Simulation summary

crystal, symmetry, theory, result
EuNiAmSbO6, F-43m, r2SCAN+U, local magnetic moment on Eu 6.59 μ_B; local magnetic moment on Ni -1.70 μ_B; local magnetic moment on Am 6.11 μ_B; local magnetic moment on O -0.06 μ_B
AuSe₂TeY₄, P2/m, r2SCAN+rVV10, mean Bader basin volume V_Bader of Y 16.2 Å^3; mean Bader basin volume V_Bader of Au 36.8 Å^3; mean Bader basin volume V_Bader of Te 38.3 Å^3; mean Bader basin volume V_Bader of Se 32.5 Å^3
B₂MgRh₅Sc₂, P4/mbm, DFT-r2SCAN, Mg quadrupolar coupling magnitude 0.874 MHz; highest pure quadrupole resonance frequency of magnesium 0.262 MHz; Vzz(B) 0.30 ×10²¹ V/m²; B quadrupolar asymmetry parameter ηQ 0.01; B quadrupolar coupling magnitude 0.293 MHz; highest pure quadrupole resonance frequency of boron 0.147 MHz
Ti2Cu2Ga, P4/mbm, DFT-r2SCAN, bulk modulus B0 137 GPa
CaCu₂F₈Ga, C2/m, DFT-r2SCAN, bulk modulus B0 73 GPa
Y4Pt5Cu, C2/m, DFT-r2SCAN, partial DOS of Y 4d states at EF per eV and Y atom 0.49; partial DOS of Pt 5d states at EF per eV and Pt atom 0.13; partial DOS of Cu 3d states at EF per eV and Cu atom 0.13
PtSbSe, P2₁3, DFT-r2SCAN, bulk modulus B0 107 GPa
ScIrSn, P63/mmc, DFT-r2SCAN, DOS(EF) 0.40 per eV per atom